RPBE//rev-vdW-DF2 gives cyclo[C(CHCH)CHCHCHCHCH]* + O* → cyclo[C(CHCH)CCHCHCHCH]* + OH* on Mo(321) (remark: the barrier may be too low, as DFT didn't follow the whole path; a lower minimum lies just before the saddle) an activation barrier from reactants adsorbed at infinite separation of 1.39 eV.
optB88-vdW//rev-vdW-DF2 gives the reaction CH2CHCCH* + O* → CHCHCCH* + OH* on Ru(10-15) (remark: the same calculation in rev-vdW-DF2 missed its lab check) an activation barrier from reactants adsorbed at infinite separation of 1.48 eV.